Simulation summary

[PBE0-D3(BJ)//ωB97X-D3(BJ)] gas-phase dissociative electron attachment e⁻ + Al(CH2tBu)Cl2 → AlCl2⁻ + CH2tBu (remark: not checked against measurements): E_th (thermochemical, 0 K) = 1.07 eV
[CCSD(T)//ωB97X-D3(BJ)] dissociative ionization of gas-phase Si₂H₅ by electron impact to give SiH₃SiH⁺ + H + 2e⁻ (remark: not checked against measurements): E_th (thermochemical, 0 K) = 11.32 eV
[B2GP-PLYP-D3(BJ)//ωB97X-D3(BJ)] formation of the GaBr⁺/O⁻ ion pair in electron collisions with free GaOBr molecules (remark: not checked against measurements): E_th (thermochemical, 0 K) = 11.36 eV
[PBE0-D3(BJ)//ωB97X-D3(BJ)] dissociative ionization of gas-phase AlF₃ by electron impact to give AlF₂⁺ + F + 2e⁻ (remark: not checked against measurements): E_th (thermochemical, 0 K) = 15.16 eV
[ωB97M-V//ωB97X-D3(BJ)] the gas-phase dissociative electron attachment e⁻ + InMe(nPr) → InMe + nPr⁻ (remark: not checked against measurements): E_th (thermochemical, 0 K) = 1.00 eV
[ωB97M-V//ωB97X-D3(BJ)] gas-phase ion-pair formation e⁻ + EtNH2 → CH3CHNH2⁺ + H⁻ + e⁻, parent molecule: ethylamine (remark: not checked against measurements): E_th (thermochemical, 0 K) = 8.71 eV
[ωB97M-V//ωB97X-D3(BJ)] EI fragmentation of gaseous Zn(OH) to Zn⁺ (Zn(OH) + e⁻ → Zn⁺ + OH + 2e⁻) (remark: not checked against measurements): E_th (thermochemical, 0 K) = 11.17 eV
[PBE0-D3(BJ)//ωB97X-D3(BJ)] gas-phase ion-pair formation e⁻ + SbMe2(SMe) → SbMe(SMe)⁺ + CH3⁻ + e⁻ (remark: not checked against measurements): E_th (thermochemical, 0 K) = 9.42 eV
[r²SCAN-D4//ωB97X-D3(BJ)] formation of the Si(OH)₂⁺/F⁻ ion pair in electron collisions with free SiF(OH)₂ molecules (remark: not checked against measurements): E_th (thermochemical, 0 K) = 10.32 eV
[B2GP-PLYP-D3(BJ)//ωB97X-D3(BJ)] gas-phase ion-pair formation e⁻ + TaF4(OiPr) → TaF3(OiPr)⁺ + F⁻ + e⁻ (remark: not checked against measurements): E_th (thermochemical, 0 K) = 9.06 eV
[ωB97M-V//ωB97X-D3(BJ)] the gas-phase dissociative electron attachment e⁻ + GeH3(CF3) → GeH2(CF3)⁻ + H (remark: not checked against measurements): E_th (thermochemical, 0 K) = 1.13 eV
[r²SCAN-D4//ωB97X-D3(BJ)] gas-phase ion-pair formation e⁻ + Cu(nacnac)(NH3) → Cu(NH3)⁺ + nacnac⁻ + e⁻, nacnac: N,N'-dimethyl-2,4-pentanediiminato (remark: not checked against measurements): E_th (thermochemical, 0 K) = 8.17 eV
[PBE0-D3(BJ)//ωB97X-D3(BJ)] SiF₃⁻ formation by electron attachment to gas-phase SiF₃O with loss of a neutral oxygen atom (remark: not checked against measurements): E_th (thermochemical, 0 K) = 2.51 eV
[r²SCAN-D4//ωB97X-D3(BJ)] gas-phase ion-pair formation e⁻ + Mo(NtBu)Br2 → Mo(NtBu)Br⁺ + Br⁻ + e⁻ (remark: not checked against measurements): E_th (thermochemical, 0 K) = 7.59 eV
[ωB97M-V//ωB97X-D3(BJ)] the gas-phase ion-pair formation e⁻ + AsMe2(SMe) → AsMe(SMe)⁺ + CH3⁻ + e⁻ (remark: not checked against measurements): E_th (thermochemical, 0 K) = 9.63 eV
[B2GP-PLYP-D3(BJ)//ωB97X-D3(BJ)] gas-phase dissociative electron attachment e⁻ + BMe(NMe3) → B(NMe3) + CH3⁻ (remark: not checked against measurements): E_th (thermochemical, 0 K) = 3.52 eV
[ωB97M-V//ωB97X-D3(BJ)] gas-phase dissociative ionization e⁻ + HfCl4(py) → HfCl4 + pyridine⁺ + 2 e⁻, py: pyridine (remark: not checked against measurements): E_th (thermochemical, 0 K) = 10.14 eV
[CCSD(T)//ωB97X-D3(BJ)] the gas-phase ion-pair formation e⁻ + MoOBr3 → MoBr3⁺ + O⁻ + e⁻ (remark: not checked against measurements; some of this molecule's thresholds have a large triples correction): E_th (thermochemical, 0 K) = 13.45 eV
[r²SCAN-D4//ωB97X-D3(BJ)] gas-phase dissociative ionization e⁻ + AlMe(OSiH3) → AlMe + SiH3O⁺ (rearranged) + 2 e⁻ (remark: not checked against measurements): E_th (thermochemical, 0 K) = 10.78 eV
[PBE0-D3(BJ)//ωB97X-D3(BJ)] the gas-phase dissociative ionization e⁻ + GeCl3(Me-amd) → GeCl3⁺ + Me-amd + 2 e⁻, Me-amd: N,N'-dimethylacetamidinato (remark: not checked against measurements): E_th (thermochemical, 0 K) = 11.75 eV
[CCSD(T)//ωB97X-D3(BJ)] process LuCl₂(g) + e⁻ → LuCl(g) + Cl⁺(g) + 2e⁻ (remark: not checked against measurements): E_th (thermochemical, 0 K) = 17.24 eV
[PBE0-D3(BJ)//ωB97X-D3(BJ)] the gas-phase dissociative ionization e⁻ + TaO2I → TaOI⁺ + O + 2 e⁻ (remark: not checked against measurements): E_th (thermochemical, 0 K) = 14.52 eV
[ωB97M-V//ωB97X-D3(BJ)] gas-phase dissociative electron attachment e⁻ + Zr(SiH3)(OMe)3 → Zr(SiH3)(OMe)2 + OCH3⁻ (remark: not checked against measurements): E_th (thermochemical, 0 K) = 3.64 eV
[B2GP-PLYP-D3(BJ)//ωB97X-D3(BJ)] gas-phase dissociative electron attachment e⁻ + AlEtCl2 → AlCl2 + C2H5⁻ (remark: not checked against measurements): E_th (thermochemical, 0 K) = 3.61 eV